When ordered Ba0.75Ca0.25O [Pm-3m, #221] is calculated with DFT (LDA) (remark: doubtful: the cell and its end members may not have kept one structure), the formation energy referenced to the Fm-3m phases of BaO and CaO is 134.8 meV per atom.